Simulation summary

According to r²SCAN+U, garnet-type Mn₃Cr₂Ge₃O₁₂ has a T_C of 16 K, a mean-field estimate of the ordering temperature of 29 K, a T_CW of 14 K, a width of the magnon spectrum of 11 meV, a stiffness constant D in the magnon dispersion E = Dq² of 3.8 meV Å² and an exchange stiffness constant of 0.15 pJ/m. Experimentally, it has a Curie temperature of 3.68 K (garnet).